Computed values

Within HSE06 (with PBE's spin-orbit coupling added), α-BiB3O6 (space group C2, #5) (gap: HSE06, wavelength: 589, thickness: 500) is found to have a calculated lowest direct gap minus fundamental gap (SOC included) of 0.33 eV.
RbH2IBr2 (space group Cm) (gap: HSE06, wavelength: 589, thickness: 500) was studied in HSE06 (with PBE's spin-orbit coupling added), where its calculated lowest direct gap minus fundamental gap (SOC included) equals 0.00 eV.
Bi3O2S2Cl (space group P4/nmm, #129) (gap: HSE06, wavelength: 589, thickness: 500) was studied in HSE06 (with PBE's spin-orbit coupling added), where its calculated lowest direct gap minus fundamental gap (SOC included) equals 0.00 eV.
YBi2O4Cl (space group P4/mmm, #123) (gap: HSE06, wavelength: 589, thickness: 500) was studied in HSE06 (with PBE's spin-orbit coupling added), where its calculated lowest direct gap minus fundamental gap (SOC included) equals 0.41 eV.